Relaxed structures from a DFT study of Pt on S's site in free-standing monolayer 1T-SnS2

They can include metastable forms and reference structures, such as a clean host or a free molecule. Learned potentials proposed many of the starting structures, and made any amorphous part.

A slab (PtS71Sn36, charge +1, net moment 1 μB), relaxed in HSE06:
108
Lattice="21.9573 0 0 -10.9787 19.0156 0 0 0 19" pbc="T T F"
S -0.032 4.342 7.692
S 1.997 0.744 7.83
S 3.848 4.321 7.99
S 18.189 4.335 8.035
S 20.12 0.98 8.113
S 16.32 7.504 8.105
S 16.428 1.023 8.203
S 14.595 4.239 8.221
S 5.528 7.426 8.233
S 5.529 1.036 8.279
S 9.15 1.036 8.307
S 12.783 1.043 8.276
S 7.34 4.212 8.256
S 10.962 4.224 8.28
S 1.843 7.4 8.25
S 9.157 7.417 8.266
S 12.762 7.421 8.254
S -3.625 10.509 8.329
S -0.01 10.503 8.344
S 3.653 10.569 8.301
S 7.337 10.604 8.302
S 10.969 10.606 8.317
S 14.615 10.607 8.297
S -5.465 13.697 8.336
S -1.817 13.688 8.338
S 1.823 13.699 8.325
S 5.5 13.742 8.319
S -7.292 16.819 8.306
S -3.641 16.864 8.32
S -0.001 16.873 8.312
S 3.654 16.868 8.288
S 7.348 16.891 8.318
Sn 1.853 3.021 8.443
S -1.779 7.212 8.395
S 9.178 13.801 8.375
S 12.794 13.766 8.364
S 11.004 17.059 8.525
Sn 20.008 3.128 9.113
Sn 18.055 6.465 9.427
Sn 16.396 3.117 9.622
Sn 18.305 -0.001 9.695
Sn 5.484 3.147 9.675
Sn 9.134 3.155 9.743
Sn 12.77 3.152 9.717
Sn 0.176 6.213 9.728
Sn 7.349 6.338 9.691
Sn 10.958 6.342 9.725
Sn 14.559 6.344 9.666
Sn 3.737 6.381 9.655
Sn 5.514 9.548 9.731
Sn 12.781 9.533 9.741
Sn 16.429 9.565 9.728
Sn -7.311 18.958 9.661
Sn 3.644 18.993 9.703
Sn -1.81 9.471 9.823
Sn 1.849 9.496 9.772
Sn 9.149 9.528 9.751
Sn -7.327 12.699 9.786
Sn -3.646 12.659 9.788
Sn 0.008 12.654 9.792
Sn 3.673 12.68 9.766
Sn 7.338 12.721 9.78
Sn 10.973 12.71 9.817
Sn -5.47 15.825 9.787
Sn -1.819 15.825 9.778
Sn 1.833 15.829 9.761
Sn -9.147 15.86 9.84
Sn 5.499 15.857 9.764
Sn -3.641 18.987 9.766
Sn -0.003 18.994 9.754
Sn 9.183 15.92 9.867
Sn 0.117 0.191 10.122
S 18.328 2.206 10.943
Pt 1.331 3.042 10.929
S 3.455 2.104 11.033
S -0.797 4.119 11.019
S 16.547 5.287 11.023
S 14.629 2.134 11.142
S 5.495 5.249 11.101
S -3.697 8.332 11.124
S 14.644 8.42 11.144
S 7.27 2.119 11.187
S 10.964 2.113 11.194
S 9.147 5.282 11.176
S 12.82 5.28 11.162
S 2.035 5.402 11.198
S -0.007 8.32 11.199
S 3.704 8.449 11.167
S 7.317 8.431 11.17
S 10.978 8.442 11.189
S -5.479 11.587 11.229
S 1.832 11.584 11.227
S 5.5 11.63 11.211
S 9.142 11.615 11.233
S 12.816 11.603 11.232
S -3.639 14.767 11.238
S 0.009 14.771 11.228
S 3.66 14.79 11.215
S 7.31 14.816 11.245
S -1.813 17.949 11.222
S -5.472 17.976 11.188
S 1.836 17.963 11.192
S 5.473 18.004 11.165
S -1.827 11.575 11.25
S -7.282 14.758 11.253
S 10.992 14.794 11.305
S -8.938 17.898 11.308
S 9.032 18.024 11.306

A slab (PtS71Sn36, charge +1, net moment 1 μB), relaxed in HSE06:
108
Lattice="21.9573 0 0 -10.9787 19.0156 0 0 0 19" pbc="T T F"
S 19.963 1.15 7.682
S 2.175 1.085 7.76
S 10.992 16.741 7.915
S 18.133 4.361 7.959
S 16.454 1.069 8.116
S 5.576 1.08 8.233
S 12.812 1.061 8.223
S 14.56 4.266 8.151
S 12.763 7.432 8.238
S 16.426 7.462 8.202
S 12.815 13.756 8.235
S -7.259 16.873 8.194
S 3.681 16.888 8.243
S 7.335 16.885 8.17
Sn 0.096 0.098 8.319
S 9.179 1.059 8.261
S 0.064 4.142 8.268
S 7.278 4.234 8.318
S 10.94 4.243 8.251
S -1.805 7.395 8.254
S 9.105 7.403 8.303
S 0.029 10.535 8.319
S 3.653 10.522 8.35
S -3.649 10.568 8.277
S 7.292 10.553 8.32
S 10.954 10.581 8.266
S 14.619 10.603 8.262
S -5.467 13.728 8.269
S -1.798 13.714 8.287
S 1.855 13.708 8.305
S 5.494 13.721 8.295
S 9.143 13.749 8.251
S -3.609 16.892 8.254
S 0.034 16.891 8.267
S 1.829 7.322 8.379
S 5.429 7.336 8.382
S 3.488 4.098 8.51
Sn 19.95 3.312 9.196
Sn 18.303 0.007 9.51
Sn 16.406 3.21 9.513
Sn 3.746 0 9.583
Sn 14.642 0.006 9.649
Sn -3.701 6.413 9.618
Sn 14.602 6.375 9.645
Sn -9.104 15.897 9.624
Sn 9.164 15.9 9.636
Sn 11.001 -0.001 9.705
Sn 9.147 3.169 9.727
Sn 12.788 3.185 9.663
Sn 10.953 6.355 9.713
Sn -5.51 9.546 9.705
Sn -1.826 9.502 9.735
Sn 9.134 9.518 9.744
Sn 12.789 9.537 9.708
Sn -7.317 12.708 9.717
Sn -3.64 12.674 9.732
Sn 7.32 12.684 9.741
Sn 10.98 12.704 9.684
Sn -5.438 15.838 9.703
Sn -1.798 15.836 9.721
Sn 1.846 15.839 9.727
Sn 5.49 15.848 9.708
Sn -3.612 19.006 9.714
Sn 5.489 3.152 9.784
Sn -0.015 6.29 9.774
Sn 7.296 6.331 9.79
Sn 1.822 9.468 9.81
Sn 5.47 9.472 9.799
Sn 0.016 12.661 9.758
Sn 3.664 12.658 9.774
Sn 3.612 6.239 9.877
Sn 1.702 2.903 10.086
Pt 0.09 0.74 10.755
S 18.476 2.172 10.831
S 9.263 18.187 10.932
S -1.923 5.163 10.999
S 16.468 5.262 11.026
S -9.152 18.134 10.985
S 14.709 2.14 11.063
S 12.821 5.291 11.121
S -3.689 8.439 11.147
S 14.626 8.459 11.138
S -7.333 14.853 11.139
S 7.365 14.881 11.14
S 11.001 14.931 11.068
S -5.47 17.942 11.117
S 1.878 17.979 11.146
S 5.563 18.032 11.067
S 3.802 1.959 11.234
S 7.371 2.087 11.186
S 11.023 2.117 11.151
S 9.162 5.279 11.193
S -0.045 8.408 11.219
S 7.323 8.46 11.231
S 10.979 8.473 11.173
S -5.5 11.64 11.174
S -1.83 11.606 11.194
S 1.83 11.612 11.229
S 5.501 11.635 11.219
S 9.168 11.676 11.176
S 12.794 11.671 11.156
S -3.636 14.784 11.175
S 0.023 14.791 11.188
S 3.686 14.815 11.187
S -1.79 17.952 11.167
S 1.707 5.181 11.318
S 5.495 5.241 11.277
S 3.63 8.41 11.27

A slab (PtS71Sn36), relaxed in HSE06:
108
Lattice="21.9573 0 0 -10.9787 19.0156 0 0 0 19" pbc="T T F"
S 2.094 1.12 7.702
S 19.872 1.115 7.699
S 10.983 16.72 7.911
S 9.165 1.047 8.222
S 12.801 1.046 8.221
S 5.549 1.067 8.166
S 16.416 1.065 8.163
S 10.982 4.243 8.234
S 14.648 4.249 8.239
S 7.318 4.251 8.246
S -7.292 16.873 8.192
S 7.3 16.869 8.195
Sn 0.004 0.09 8.28
S 0.005 4.224 8.312
S 9.143 7.422 8.289
S 12.819 7.421 8.282
S 16.506 7.382 8.338
S 7.308 10.576 8.343
S 10.981 10.589 8.297
S 14.656 10.577 8.33
S -5.474 13.715 8.321
S -1.818 13.69 8.344
S 1.831 13.689 8.35
S 5.483 13.713 8.332
S 9.144 13.76 8.288
S 12.82 13.76 8.282
S -3.636 16.87 8.255
S 0.006 16.867 8.276
S 3.645 16.868 8.258
S 3.568 4.179 8.357
S 18.401 4.177 8.351
S -1.811 7.362 8.399
S 1.825 7.363 8.406
S 5.461 7.384 8.351
S -3.638 10.538 8.377
S 0.007 10.522 8.402
S 3.65 10.538 8.39
Sn 3.685 0.028 9.533
Sn 18.282 0.027 9.529
Sn 5.49 3.17 9.672
Sn 9.154 3.169 9.674
Sn 12.812 3.169 9.67
Sn 16.477 3.17 9.666
Sn 7.319 6.341 9.742
Sn 10.983 6.35 9.707
Sn 14.648 6.341 9.73
Sn 12.812 9.528 9.746
Sn 10.983 12.721 9.716
Sn -1.82 15.832 9.744
Sn 1.83 15.832 9.747
Sn -9.139 15.944 9.652
Sn -5.468 15.851 9.722
Sn 5.477 15.851 9.729
Sn 9.148 15.944 9.656
Sn -3.645 19.012 9.669
Sn 0.005 19.01 9.687
Sn 3.654 19.012 9.669
Sn -1.699 3.007 9.839
Sn 1.708 3.005 9.836
Sn 0.005 6.257 9.84
Sn 3.639 6.267 9.822
Sn 18.328 6.267 9.811
Sn -5.479 9.49 9.797
Sn 5.489 9.49 9.814
Sn 9.155 9.528 9.754
Sn 0.005 12.649 9.823
Sn -7.319 12.704 9.766
Sn -3.651 12.66 9.806
Sn 3.66 12.66 9.818
Sn 7.329 12.704 9.778
Sn -1.821 9.464 9.855
Sn 1.83 9.464 9.863
Pt 0.003 1.045 10.618
S -9.262 18.259 10.89
S 9.269 18.258 10.891
S 3.738 2.03 11.1
S 18.227 2.03 11.096
S 7.336 2.106 11.113
S 10.984 2.115 11.123
S 14.63 2.108 11.11
S 12.806 5.273 11.147
S 10.985 14.96 11.094
S -5.514 17.987 11.084
S -1.828 17.97 11.149
S 1.837 17.972 11.15
S 5.523 17.99 11.085
S 5.52 5.24 11.202
S 16.446 5.242 11.192
S 9.164 5.272 11.152
S 7.347 8.451 11.222
S 10.986 8.464 11.186
S 14.622 8.452 11.209
S -5.507 11.636 11.238
S 9.18 11.676 11.202
S 12.791 11.675 11.195
S -3.661 14.805 11.208
S 0.003 14.798 11.221
S 3.669 14.807 11.216
S -7.356 14.885 11.162
S 7.367 14.887 11.17
S -1.803 5.159 11.276
S 1.81 5.157 11.279
S -3.669 8.405 11.268
S 0.002 8.394 11.301
S 3.675 8.404 11.281
S -1.833 11.608 11.277
S 1.838 11.609 11.284
S 5.517 11.637 11.252

A slab (PtS71Sn36, charge -1, net moment 1 μB), relaxed in HSE06:
108
Lattice="21.9573 0 0 -10.9787 19.0156 0 0 0 19" pbc="T T F"
S 19.86 1.137 7.732
S 2.061 1.151 7.712
S 10.902 16.747 7.868
S 5.547 1.082 8.196
S 16.401 1.08 8.212
S -7.224 16.929 8.182
S 7.294 16.889 8.217
Sn -0.013 0.08 8.336
S 9.162 1.056 8.276
S 12.793 1.056 8.282
S 3.581 4.207 8.334
S 10.982 4.244 8.296
S -0.003 4.254 8.298
S 7.33 4.257 8.276
S 14.641 4.251 8.303
S 5.469 7.391 8.34
S 9.149 7.413 8.317
S 12.817 7.412 8.332
S 7.305 10.576 8.331
S 10.98 10.579 8.322
S 14.654 10.561 8.349
S -5.472 13.712 8.314
S -1.819 13.702 8.336
S 1.826 13.71 8.338
S 5.477 13.723 8.318
S 9.137 13.746 8.28
S 12.821 13.688 8.284
S -3.633 16.887 8.285
S 0.004 16.888 8.307
S 3.639 16.889 8.285
S 18.39 4.184 8.392
S -1.825 7.371 8.392
S 1.824 7.381 8.378
S 16.498 7.373 8.368
S -3.641 10.54 8.367
S 0.002 10.536 8.376
S 3.65 10.551 8.361
Sn 3.657 0.037 9.55
Sn 18.294 0.044 9.558
Sn 7.313 0.002 9.713
Sn 10.973 0 9.742
Sn 14.633 0.002 9.721
Sn 5.485 3.182 9.682
Sn 9.147 3.171 9.731
Sn 12.805 3.171 9.741
Sn 16.47 3.174 9.727
Sn 10.98 12.727 9.74
Sn -9.144 15.919 9.681
Sn -5.494 15.859 9.728
Sn 5.486 15.861 9.737
Sn 9.169 15.941 9.656
Sn 1.709 3.025 9.8
Sn 0.004 6.272 9.819
Sn 3.637 6.281 9.8
Sn 7.315 6.35 9.76
Sn 14.644 6.347 9.786
Sn 18.327 6.278 9.837
Sn 10.979 6.354 9.763
Sn -5.481 9.494 9.809
Sn -1.825 9.477 9.836
Sn 1.829 9.479 9.83
Sn 5.488 9.501 9.792
Sn 9.151 9.533 9.767
Sn 12.808 9.534 9.783
Sn -7.321 12.702 9.776
Sn -3.662 12.671 9.791
Sn -0.001 12.66 9.802
Sn 3.662 12.672 9.793
Sn 7.332 12.712 9.763
Sn -1.831 15.84 9.761
Sn 1.828 15.84 9.762
Sn -1.708 3.029 9.869
Pt 0.005 1.117 10.644
S 9.279 18.285 10.908
S -9.309 18.397 10.93
S 18.203 2.042 11.142
S 3.732 2.077 11.095
S -5.531 17.997 11.116
S 5.523 17.993 11.116
S 7.328 2.115 11.155
S 10.974 2.117 11.186
S 14.617 2.108 11.174
S 5.51 5.264 11.205
S 9.15 5.282 11.197
S 12.8 5.279 11.209
S 16.449 5.256 11.24
S 7.331 8.458 11.225
S 10.978 8.462 11.223
S 14.624 8.453 11.245
S -5.495 11.625 11.239
S 5.508 11.642 11.232
S 9.16 11.661 11.206
S 12.792 11.66 11.222
S -7.28 14.813 11.204
S -3.663 14.805 11.207
S 0.004 14.795 11.224
S 3.665 14.805 11.214
S 7.356 14.881 11.165
S 10.891 14.869 11.154
S -1.838 17.974 11.189
S 1.833 17.966 11.191
S -1.799 5.2 11.288
S 1.811 5.184 11.255
S -3.659 8.418 11.275
S 0.006 8.413 11.276
S 3.67 8.421 11.255
S -1.831 11.617 11.258
S 1.837 11.618 11.257

A slab (PtS71Sn36, charge +2), relaxed in rev-vdW-DF2:
108
Lattice="22.0974 0 0 -11.0487 19.1369 0 0 0 19" pbc="T T F"
S -0.064 4.414 7.627
S 1.944 0.731 7.821
S 3.894 4.345 7.882
S 18.262 4.378 7.953
S 16.421 7.567 8.094
S 5.566 1.028 8.226
S 16.56 1.012 8.188
S 20.388 0.957 8.158
S 7.391 4.238 8.208
S 14.668 4.273 8.185
S 5.568 7.489 8.198
S 9.215 7.476 8.247
S 12.835 7.482 8.235
S 9.217 1.034 8.292
S 12.877 1.039 8.272
Sn 1.857 3.076 8.297
S 11.027 4.252 8.255
S 1.824 7.437 8.256
S 3.672 10.628 8.345
S 7.376 10.685 8.321
S 11.033 10.689 8.316
S 14.704 10.69 8.299
S -7.339 16.93 8.29
S -3.658 16.963 8.328
S 0.012 16.967 8.34
S 3.693 16.967 8.326
S -1.795 7.265 8.389
S -3.646 10.584 8.35
S -0.01 10.562 8.388
S -5.499 13.788 8.351
S -1.819 13.769 8.376
S 1.843 13.776 8.377
S 5.54 13.833 8.369
S 9.234 13.91 8.393
S 12.872 13.866 8.36
S 7.414 17.017 8.353
S 11.08 17.212 8.504
Sn 20.093 3.175 9.037
Sn 18.161 6.512 9.445
Sn 16.476 3.144 9.604
Sn 5.537 3.158 9.638
Sn 3.766 6.396 9.604
Sn 9.197 3.173 9.75
Sn 12.845 3.174 9.731
Sn 7.399 6.377 9.688
Sn 11.025 6.387 9.739
Sn 14.642 6.395 9.673
Sn -7.323 19.069 9.666
Sn 3.675 19.116 9.748
Sn 18.422 0.009 9.754
Sn 0.146 6.259 9.772
Sn 1.857 9.549 9.845
Sn 5.549 9.597 9.783
Sn 9.204 9.594 9.782
Sn 12.856 9.602 9.769
Sn 16.523 9.636 9.767
Sn -7.38 12.79 9.829
Sn 7.393 12.808 9.849
Sn -5.497 15.922 9.827
Sn -1.822 15.922 9.842
Sn 1.852 15.928 9.841
Sn 5.541 15.961 9.847
Sn -3.649 19.103 9.785
Sn 0.007 19.112 9.794
Sn -1.832 9.535 9.888
Sn -3.67 12.741 9.853
Sn 0.011 12.732 9.88
Sn 3.7 12.758 9.857
Sn 11.042 12.799 9.854
Sn -9.207 15.975 9.855
Sn 9.265 16.046 9.909
Sn 0.164 0.279 10.076
Pt 1.263 2.973 10.824
S 18.452 2.264 10.948
S 3.436 2.11 11.032
S -0.836 4.069 11.022
S 5.503 5.261 11.106
S 16.654 5.31 11.059
S 7.294 2.134 11.219
S 14.73 2.159 11.19
S 2.035 5.221 11.166
S 9.192 5.311 11.218
S 12.902 5.315 11.209
S -3.728 8.374 11.197
S 3.697 8.406 11.233
S 7.354 8.462 11.232
S 11.041 8.495 11.249
S 14.728 8.473 11.206
S -5.517 18.106 11.248
S 11.029 2.133 11.251
S -0.009 8.338 11.3
S 1.847 11.639 11.348
S -5.527 11.669 11.314
S 5.539 11.683 11.318
S 9.206 11.693 11.317
S 12.893 11.69 11.304
S -7.341 14.889 11.322
S -3.667 14.869 11.331
S 0.013 14.867 11.342
S 3.695 14.888 11.335
S 7.387 14.948 11.349
S -9.044 18.084 11.328
S -1.826 18.074 11.299
S 1.86 18.089 11.283
S 5.535 18.14 11.266
S 9.215 18.268 11.35
S -1.842 11.639 11.36
S 11.075 14.921 11.373

A slab (PtS71Sn36, charge +1, net moment 1 μB), relaxed in r2SCAN+rVV10:
108
Lattice="21.931 0 0 -10.9655 18.9928 0 0 0 19" pbc="T T F"
S 2.145 1.127 7.708
S 19.883 1.153 7.696
S 10.965 16.71 7.871
S 18.24 4.264 8.144
S 5.568 1.078 8.184
S 9.168 1.054 8.246
S 12.796 1.054 8.235
S 16.419 1.063 8.152
S 10.958 4.236 8.25
S 14.592 4.248 8.204
S 9.13 13.731 8.24
S 12.802 13.73 8.226
S -7.274 16.866 8.173
S 3.655 16.86 8.25
S 7.299 16.857 8.163
Sn 0.061 0.097 8.254
S 0.05 4.164 8.265
S 7.303 4.24 8.273
S 5.444 7.349 8.348
S -1.802 7.36 8.323
S 9.122 7.4 8.29
S 12.783 7.411 8.263
S 16.45 7.407 8.272
S -3.64 10.536 8.324
S 7.293 10.546 8.312
S 10.958 10.564 8.267
S 14.623 10.57 8.289
S -5.466 13.706 8.286
S -1.81 13.688 8.312
S 1.834 13.683 8.318
S 5.476 13.697 8.294
S -3.622 16.866 8.253
S 0.016 16.863 8.276
S 3.537 4.141 8.403
S 1.821 7.327 8.374
S 0.013 10.514 8.351
S 3.644 10.514 8.351
Sn 20.062 3.156 9.471
Sn 7.29 18.982 9.546
Sn 3.724 0.025 9.55
Sn 16.421 3.185 9.612
Sn -9.123 15.887 9.6
Sn 9.137 15.886 9.631
Sn 5.494 3.167 9.725
Sn 9.147 3.167 9.72
Sn 12.789 3.173 9.696
Sn 10.96 6.344 9.731
Sn 14.61 6.349 9.711
Sn 18.27 6.334 9.729
Sn 12.788 9.517 9.738
Sn -7.311 12.687 9.742
Sn 10.967 12.688 9.692
Sn -5.45 15.825 9.718
Sn -1.81 15.815 9.749
Sn 5.469 15.818 9.721
Sn -3.62 18.99 9.705
Sn 0.013 18.989 9.722
Sn 3.65 18.988 9.684
Sn 3.629 6.249 9.843
Sn 0.001 6.276 9.819
Sn 7.305 6.331 9.772
Sn -5.487 9.505 9.767
Sn -1.821 9.474 9.806
Sn 1.825 9.457 9.836
Sn 5.474 9.468 9.803
Sn 9.135 9.509 9.754
Sn 0.008 12.639 9.8
Sn 3.654 12.639 9.795
Sn -3.643 12.652 9.78
Sn 7.312 12.67 9.753
Sn 1.831 15.813 9.752
Sn 1.715 2.95 9.934
Pt 0.024 0.897 10.647
S -9.243 18.227 10.934
S 9.26 18.178 10.933
S 18.365 2.086 10.996
S 14.67 2.114 11.132
S -1.846 5.126 11.149
S 16.45 5.238 11.147
S 10.982 14.929 11.079
S -5.506 17.947 11.122
S 5.538 17.975 11.113
S 3.761 2.001 11.173
S 7.339 2.096 11.177
S 10.994 2.112 11.18
S 9.153 5.27 11.205
S 12.804 5.274 11.176
S -3.667 8.407 11.238
S 7.326 8.447 11.245
S 14.611 8.445 11.207
S 10.971 8.46 11.208
S -5.501 11.629 11.232
S 5.501 11.619 11.249
S 9.163 11.664 11.201
S 12.776 11.664 11.192
S -3.655 14.779 11.218
S 0.01 14.774 11.235
S 3.674 14.786 11.224
S -7.357 14.87 11.157
S 7.358 14.86 11.165
S -1.815 17.938 11.194
S 1.855 17.947 11.187
S 1.759 5.148 11.304
S 5.502 5.234 11.256
S -0.017 8.39 11.285
S 3.647 8.393 11.289
S -1.83 11.593 11.263
S 1.832 11.592 11.276

A slab (PtS71Sn36, charge +1, net moment 1 μB), relaxed in rev-vdW-DF2:
108
Lattice="22.0974 0 0 -11.0487 19.1369 0 0 0 19" pbc="T T F"
S 2.166 1.141 7.658
S 20.019 1.168 7.662
S 11.042 16.825 7.829
S 16.534 1.076 8.122
S -7.33 16.996 8.144
S 7.345 16.983 8.133
Sn 0.058 0.098 8.179
S 5.609 1.093 8.153
S 9.233 1.064 8.22
S 12.888 1.064 8.209
S 7.356 4.278 8.246
S 11.041 4.272 8.223
S 14.708 4.284 8.185
S 18.414 4.276 8.169
S 12.882 7.47 8.243
S 11.04 10.648 8.246
S 9.196 13.838 8.216
S 12.897 13.837 8.203
S -3.654 16.997 8.232
S 3.675 16.988 8.227
S 0.043 4.217 8.266
S -1.816 7.416 8.33
S 5.479 7.408 8.333
S 9.189 7.461 8.267
S 16.584 7.456 8.267
S -3.669 10.616 8.318
S 0.009 10.594 8.347
S 3.666 10.596 8.34
S 7.344 10.63 8.293
S 14.736 10.651 8.275
S -5.51 13.812 8.271
S -1.829 13.792 8.3
S 1.843 13.787 8.305
S 5.512 13.801 8.275
S 0.011 16.991 8.256
S 3.55 4.171 8.389
S 1.829 7.386 8.373
Sn 3.746 0.034 9.531
Sn 20.248 3.15 9.545
Sn 7.336 19.132 9.525
Sn 16.548 3.21 9.616
Sn -9.196 16.012 9.587
Sn 9.201 16.012 9.617
Sn 7.396 0.001 9.699
Sn 11.057 -0.001 9.717
Sn 5.536 3.195 9.719
Sn 9.215 3.194 9.71
Sn 12.884 3.199 9.688
Sn 11.042 6.395 9.725
Sn 14.722 6.398 9.715
Sn 12.884 9.592 9.737
Sn -7.368 12.786 9.745
Sn 11.047 12.789 9.688
Sn 5.504 15.941 9.718
Sn -5.496 15.95 9.718
Sn 3.673 19.134 9.678
Sn -0.003 6.323 9.846
Sn 7.36 6.383 9.769
Sn 18.414 6.372 9.756
Sn -1.838 9.546 9.826
Sn 5.513 9.544 9.807
Sn -5.529 9.576 9.777
Sn 9.203 9.585 9.751
Sn 0.003 12.737 9.809
Sn 3.677 12.737 9.8
Sn -3.674 12.75 9.79
Sn 7.364 12.771 9.752
Sn -1.829 15.938 9.751
Sn 1.839 15.935 9.753
Sn 1.734 2.985 9.943
Sn 3.655 6.301 9.853
Sn 1.835 9.531 9.851
Pt 0.008 0.909 10.605
S 9.338 18.349 10.933
S -9.336 18.396 10.936
S 18.461 2.085 11.037
S 14.774 2.13 11.146
S 11.061 15.057 11.089
S -5.562 18.092 11.132
S 5.58 18.114 11.123
S 3.804 2.012 11.188
S 7.396 2.116 11.188
S 11.075 2.132 11.191
S -1.86 5.166 11.209
S 9.222 5.311 11.217
S 12.897 5.314 11.191
S 16.565 5.276 11.179
S 11.052 8.527 11.224
S 14.716 8.512 11.23
S 9.231 11.759 11.218
S 12.868 11.758 11.211
S -3.689 14.898 11.241
S 3.698 14.903 11.244
S -7.422 14.993 11.174
S 7.414 14.983 11.179
S -1.836 18.08 11.21
S 1.865 18.088 11.202
S 1.78 5.193 11.342
S 5.547 5.275 11.273
S -3.699 8.472 11.275
S -0.017 8.458 11.325
S 3.678 8.461 11.318
S 7.383 8.515 11.263
S -5.548 11.722 11.258
S -1.848 11.686 11.294
S 1.844 11.686 11.305
S 5.543 11.712 11.271
S 0.005 14.891 11.258

A slab (PtS71Sn36), relaxed in rev-vdW-DF2:
108
Lattice="22.0974 0 0 -11.0487 19.1369 0 0 0 19" pbc="T T F"
S 1.878 1.048 7.975
S 20.231 1.048 7.959
S 12.883 1.059 8.045
S 16.564 1.061 8.026
S 11.043 4.248 8.044
S 0.004 4.291 7.975
S 3.684 4.253 8.047
S 14.732 4.252 8.032
S 18.419 4.256 8.022
S 9.201 7.439 8.042
S 12.89 7.442 8.034
S 16.58 7.444 8.042
S 7.359 10.629 8.045
S 11.048 10.632 8.034
S 14.738 10.635 8.045
S 5.517 13.817 8.047
S 9.207 13.824 8.035
S 12.895 13.826 8.042
S 3.674 17.005 8.045
S 7.36 17.003 8.028
S 11.054 17.015 8.024
S 5.534 1.061 8.06
S 9.204 1.059 8.063
S 7.359 4.249 8.059
S 5.518 7.439 8.058
S -1.839 7.453 8.053
S 1.845 7.451 8.061
S -3.677 10.637 8.064
S 0.001 10.636 8.071
S 3.678 10.631 8.064
S -5.517 13.823 8.064
S -1.841 13.821 8.074
S 1.836 13.818 8.066
S -7.354 17.008 8.053
S -3.679 17.009 8.07
S -0.005 17.007 8.065
Sn 0.001 0.016 9.447
Sn -1.83 3.182 9.446
Sn 3.678 0.003 9.531
Sn 11.049 0 9.543
Sn 14.732 -0.002 9.522
Sn 18.419 0.003 9.5
Sn 1.829 3.184 9.459
Sn 5.523 3.185 9.546
Sn 9.207 3.188 9.54
Sn 12.89 3.188 9.523
Sn 16.572 3.186 9.511
Sn -3.679 6.381 9.527
Sn 0.001 6.374 9.53
Sn 3.681 6.381 9.547
Sn 7.365 6.378 9.538
Sn 11.049 6.379 9.521
Sn 14.733 6.378 9.518
Sn -5.523 9.569 9.535
Sn 5.523 9.569 9.541
Sn 9.207 9.568 9.522
Sn 12.89 9.569 9.519
Sn -7.365 12.759 9.535
Sn 3.683 12.758 9.545
Sn 7.365 12.759 9.525
Sn 11.048 12.76 9.518
Sn 1.841 15.948 9.544
Sn 5.523 15.949 9.524
Sn -9.204 15.95 9.528
Sn 9.204 15.951 9.516
Sn 7.365 -0.001 9.553
Sn -1.84 9.568 9.551
Sn 1.84 9.569 9.553
Sn -3.682 12.758 9.555
Sn 0 12.759 9.558
Sn -5.523 15.95 9.551
Sn -1.841 15.948 9.558
Pt -0.005 2.126 10.986
S 3.662 2.126 11.009
S 7.368 2.131 11.033
S 11.055 2.131 11.021
S 14.736 2.129 11.004
S 18.429 2.124 10.981
S -1.838 5.296 10.997
S 1.83 5.297 11.009
S 5.523 5.315 11.026
S 9.212 5.319 11.017
S 12.893 5.317 11.003
S 16.574 5.309 11
S -3.689 8.499 11.024
S -0.002 8.495 11.03
S 3.687 8.504 11.034
S 7.371 8.507 11.017
S 11.05 8.506 11.004
S 14.728 8.501 11.007
S -5.532 11.691 11.027
S -1.843 11.692 11.041
S 1.846 11.695 11.038
S 5.532 11.697 11.022
S 9.21 11.696 11.004
S 12.885 11.693 11.006
S -7.374 14.883 11.024
S -3.686 14.884 11.041
S 0.004 14.887 11.039
S 3.69 14.889 11.022
S 7.369 14.887 11.006
S 11.045 14.888 11.002
S -9.221 18.087 10.998
S -5.533 18.077 11.03
S -1.838 18.078 11.037
S 1.849 18.079 11.021
S 5.533 18.08 10.998
S 9.212 18.087 10.982
